DFT results

interstitial-type H defect near the boundary of non-crystalline HfO2 on non-crystalline SiO2, 2.1 Å deep in amorphous SiO2 measured from interface 1, site bonded to 1 O for charge +1 and to 1 Hf + 1 Si for charge -1, Fermi level at the VBM of amorphous HfO2, H2 molecules as reservoir by HSE06 (remark: one site in one model; not checked against measurements) -> formation energy (charge +1) -3.26 eV
peroxy linkage formed by self-trapped holes (charge state +2) in an amorphous oxide of In and Zn in the atomic ratio 5:1, on atoms within a few Å of an O site at the top of the valence band, originally bonded to Zn at 1.94 Å, In at 2.08 Å, In at 2.11 Å, Zn at 2.18 Å, Fermi level at the conduction band minimum, against the perfect film by HSE06 (relaxed in HSE06) (remark: a learned potential made the glass; not checked against measurements, and a related check on crystals missed; one site in one model) -> formation energy (charge +2) 1.96 eV
N on O's site in amorphous In-Ga oxide (In:Ga = 1:1), mean over sites, Fermi level at the conduction band minimum, against ½N2 and ½O2 by HSE06 (remark: a learned potential made the glass; not checked against measurements, and a related check on crystals missed; a single hole may be bound too weakly) -> formation energy (charge 0) 4.69 eV
one excess H2O in molecular or dissociated (2 OH) form in a-InGaZnO (In/Ga/Zn = 1/3/6), at a site beside a void where it rests at charge 0 as two hydroxyls, with O bonded to Zn at 2.02 Å, Zn at 2.12 Å, In at 2.28 Å, and O bonded to Zn at 1.97 Å, Ga at 1.99 Å, Fermi level at the conduction band minimum, against water vapour by DD-PBE0 (remark: a learned potential made the glass; not checked against measurements, and a related check on crystals missed; without dispersion; one site in one model) -> formation energy (charge 0) -0.98 eV
CH2CHC on the Ni/Si-terminated NiSi(010) surface (b < a < c setting) by optB88-vdW//rev-vdW-DF2 (remark: the same calculation in rev-vdW-DF2 missed its lab check) -> formation energy (against CH4(g) and H2(g)) 2.43 eV
interstitial O in amorphous Ga-Zn oxide (Ga:Zn = 1:1), at a site where it rests at charge 0 as a peroxide ion, with O bonded to Zn at 2.02 Å, Ga at 2.04 Å, Zn at 2.25 Å, and O bonded to Zn at 1.99 Å, Zn at 2.02 Å, Fermi level at the conduction band minimum, against ½O2 by HSE06 (relaxed in HSE06) (remark: a learned potential made the glass; not checked against measurements, and a related check on crystals missed; one site in one model) -> formation energy (charge 0) 0.95 eV, formation energy (charge -1) -0.15 eV, formation energy (charge -2) -2.01 eV
MoH2(cyclo[CCHCHCHCH])Cp adsorbed on Si-terminated hexagonal MoSi2(10-11) by optB88-vdW//rev-vdW-DF2 (remark: the same calculation in rev-vdW-DF2 missed its lab check) -> formation energy (against Mo(s), CH4(g) and H2(g)) 9.62 eV
MoCp(CO)2 adsorbed on Mo(110) by rev-vdW-DF2 (remark: this method missed its lab check) -> formation energy (against Mo(s), CH4(g), H2O(g) and H2(g)) 4.88 eV